1. single Mo-for-Al substitution in the terminating Al plane of RuAl(100): BEEF-vdW on rescaled rev-vdW-DF2 geometries (remark: the same calculation in rev-vdW-DF2 missed its lab check on pure metals; magnetic, but relaxed without spin) E_f(Mo_Al) with respect to solid Mo and Al 2.14 eV, energy of segregation from the corresponding site 5.8 Å deep to this site (negative if favorable) 1.47 eV
2. Zn on Ta's site in amorphous Ta36Si14N50, mean over sites: RPBE on r2SCAN geometries (remark: not checked against measurements; a learned potential made the glass; only 1 site gave a value) E_sub with μ_Zn and μ_Ta set to the bulk elements 1.47 eV
3. substitutional Sn at the Mo site 2.4 Å below the Si-terminated Mo₃Si(110) surface: BEEF-vdW on rescaled rev-vdW-DF2 geometries (remark: the same calculation in rev-vdW-DF2 missed its lab check on pure metals; metastable, as a structure with a displaced host atom lies lower) energy to substitute tin for molybdenum, with solid α-tin and solid molybdenum as reservoirs 2.87 eV, energy of segregation from the corresponding site 4.1 Å deep to this site (negative if favorable) -0.03 eV
4. Br in place of one Si atom 5.6 Å below the Si-terminated ZrSi2(021) surface, axes c < a < b: r2SCAN+rVV10 on rescaled rev-vdW-DF2 geometries (remark: the same calculation in rev-vdW-DF2 missed its lab check on pure metals) E_sub (Br from HBr(g) − ½H₂(g), Si to Si(s)) 2.47 eV